First-principles data

HISS run on MnBiS2Br [C2/m], (100) surface, 12.5 Å film (remark: not the ground state) finished: max. atomic spin moment m_s = 4.614 μB
LMBJ run on ilmenite-type magnesium metasilicate, Hf atom occupying a Mg lattice site, 1 out of 14 (remark: doubtful: differences from other cells or methods may come from unequal k-meshes, smearings or other settings) finished: max. atomic spin moment m_s = 1.490 μB
PBEsol run on (100)-oriented UCu2Si2 surface [I4/mmm], d_slab = 3.9 Å (remark: doubtful: the result may have an error that comes from the set-up or the analysis) finished: max. atomic spin moment m_s = 2.242 μB
r2SCAN run on elpasolite cesium sodium lanthanum chloride, neutral Cl interstitial, calculated in a cell of 30 atoms (remark: doubtful: the cell's symmetry or starting geometry may have kept it from a lower structure) finished: max. atomic spin moment m_s = 0.415 μB
r2SCAN run on RbCrS2O8 [P-3] finished: max. atomic spin moment m_s = 2.571 μB
PBEsol run on MnBiNbO5 [P1] finished: max. atomic spin moment m_s = 4.103 μB
HSE06 run on yttrium nickelate (YNiO3) [R-3c] finished: max. atomic spin moment m_s = 1.175 μB [experimental value: YNiO3 (phase not stated): ordered moment 0.7 μB (for Ni, Ni4+ site, contracted octahedra, neutron diffraction)]
r2SCAN run on caesium silver iron chloride (Cs2AgFeCl6) [Fm-3m], (110) facet, d_slab = 10.7 Å (remark: not the ground state) finished: max. atomic spin moment m_s = 4.016 μB